Calculated properties

We ran PBEsol on Ru2PtAgAl in I4mm (+3% axial strain in the [110] direction) and found that its density of states within about 0.2 eV of the Fermi level is 1.096 states/eV per atom and its uniaxial stress, positive in tension is 5.340 GPa.